Computed values

Calculations on an α-In2Se3-type monolayer of In2S3 at the transition state of uniform polarization reversal (the polar form is taken with its fourfold metal below and sixfold above, doped by two symmetric gates, carriers at 300 K, atoms held fixed) with DFT-LDA (remark: not checked against measurements) yield an electronic free energy relative to its polar form with 10×10¹³ holes per cm² of 44.61 meV per 5-atom cell, an electronic free energy relative to its polar form with 3×10¹³ holes per cm² of 32.04 meV per 5-atom cell, an electronic free energy relative to its polar form with 1×10¹³ holes per cm² of 28.78 meV per 5-atom cell, an electronic free energy relative to its polar form with no carriers of 27.26 meV per 5-atom cell, an electronic free energy relative to its polar form with 1×10¹³ electrons per cm² of 28.65 meV per 5-atom cell and an electronic free energy relative to its polar form with 3×10¹³ electrons per cm² of 31.41 meV per 5-atom cell.